Simulation summary

HfTa2Al4 (I4/mmm) by r²SCAN => computed band gap with spin-orbit coupling 0.00 eV
SrCa6Sn3N2 (No. 65) by HSE06 => computed band gap with spin-orbit coupling 0.00 eV
CaNi2Sn2 (No. 129) by r²SCAN => computed band gap with spin-orbit coupling 0.00 eV
Rh2Te3 (No. 167) by HSE06 => computed band gap with spin-orbit coupling 0.00 eV
La4Ir2Se (No. 166) by r²SCAN+rVV10 => computed band gap with spin-orbit coupling 0.00 eV
Pd3SnTe (No. 59) by HSE06 => computed band gap with spin-orbit coupling 0.00 eV
SnBi2Po4 (R-3m) by HSE06 => computed band gap with spin-orbit coupling 0.00 eV
CoNi2Pt8 (No. 12) by r²SCAN => computed band gap with spin-orbit coupling 0.00 eV
GdOs2GeSi (No. 107) by r²SCAN => computed band gap with spin-orbit coupling 0.00 eV
chalcopyrite TlCuS2 (No. 122) by HSE06 => computed band gap with spin-orbit coupling 0.00 eV
LiTl4Pa3Se8 (R-3m) by r²SCAN+rVV10 => computed band gap with spin-orbit coupling 0.00 eV
Cs2PuBr4 (No. 139) by r²SCAN+rVV10 => computed band gap with spin-orbit coupling 0.00 eV
GeSb4Te4 (No. 164) by HSE06 => computed band gap with spin-orbit coupling 0.17 eV
ordered CuSb0.5As0.5 (No. 38) by r²SCAN => computed band gap with spin-orbit coupling 0.00 eV
BaZnSnSb2 (Cmc21) by HSE06 => computed band gap with spin-orbit coupling 0.00 eV
Au6SiBi2 (No. 225) by HSE06 => computed band gap with spin-orbit coupling 0.00 eV